DFT results

YIr₆B₅ (C2/m) / r2SCAN meta-GGA / shear modulus: 98.0 GPa / Young's modulus: 259 GPa / Poisson ratio: 0.32 / density: 14 g/cm³ / hydrostatic bulk modulus: 239 GPa / universal anisotropy index: 1.2
ZrNiIrIn (F4̄3m) / HSE06 hybrid DFT / calculated band gap: 0.7 eV
SrCuMnTe₃ (Cmcm) / r2SCAN+rVV10 / quadrupole coupling size (Cu): 1.73 MHz / highest NQR line (Cu): 0.965 MHz / field gradient Vzz (Mn): 1.39 ×10²¹ V/m² / field gradient's asymmetry (Mn): 0.09 / quadrupole coupling size (Mn): 11.1 MHz / highest NQR line (Mn): 3.33 MHz
Zr₂Pd₃Cu (P4mm) / r2SCAN meta-GGA / interband ε2 (0.5 eV): 47 / interband ε2 (0.75 eV): 27 / interband ε2 (1 eV): 24 / interband ε2 (1.25 eV): 13 / interband ε2 (1.5 eV): 9.1 / interband ε2 (2 eV): 10